{"compound": "MnSiF6 (manganese hexafluorosilicate)", "space_group": "R-3, no. 148", "system": "start: HSE06", "method": "spin-polarised G0W0@HSE06 (with r²SCAN+U's spin-orbit coupling added)", "fundamental gap from one-shot GW on top of HSE06 including spin–orbit effects [eV]": 9.97, "splitting between majority- and minority-spin CBMs (HSE06-based G0W0, SOC included) [eV]": 0.00, "energy of the lowest unoccupied d state above the CBM (G0W0 on HSE06, with SOC) [eV]": 1.90}
{"compound": "NiAsO3", "space_group": "R3, no. 146", "system": "start: HSE06", "method": "spin-polarised G0W0@HSE06 (with r²SCAN+U's spin-orbit coupling added)", "fundamental gap from one-shot GW on top of HSE06 including spin–orbit effects [eV]": 4.01, "splitting between majority- and minority-spin CBMs (HSE06-based G0W0, SOC included) [eV]": 0.00, "energy of the lowest unoccupied d state above the CBM (G0W0 on HSE06, with SOC) [eV]": 0.53}